DFT results

- Li₂HfAs₂ (space group No. 164): r²SCAN+rVV10 shear modulus G 50 GPa, elastic modulus (E) 119 GPa
- SnGeTe₂ (space group No. 8): DFT-r2SCAN shear modulus G 17 GPa, elastic modulus (E) 42 GPa
- K₂NaSbSeS₃ (space group No. 4): DD-r²SCANH with spin-orbit coupling bandgap difference (lowest direct − fundamental, DD-r2SCANH) 0.00 eV
- BeFeF₄ (space group No. 63): HSE06, on the structure from r²SCAN+rVV10, of the electrons alone, at long wavelengths birefringence Δn 0.017, refractive index 1.443
- Li₂Ca₃Mg₄C₆P₅ (space group No. 160): DFT-r2SCAN bulk modulus K 79 GPa
- PbZrS₃ (space group No. 62), temperature: 600, bands: hse06, carriers: electrons, doping: 19: perturbation theory (r²SCAN) optical dielectric constant (AMSET input) 10.8
- rock-salt barium oxide (space group No. 225), carriers: electrons: PBEsol, with HSE06's band energies electron mobility along the highest-mobility axis (full matrix elements) 45 cm²/Vs, n-type weighted mobility μn(md*/m0)^(3/2) 56 cm²/Vs, electron momentum relaxation time 13 fs, n-type Seebeck coefficient magnitude predicted by that model for 10¹⁸ carriers/cm³ 460 μV/K, acoustic phonon contribution to electron resistivity (to the nearest 5%) 5 %, HSE06 electron DOS effective mass 1.16 m₀
- Cs4Te2Se3S (space group Pm), (10-1) surface: r²SCAN+rVV10 surface energy per unit area 0.2 J/m2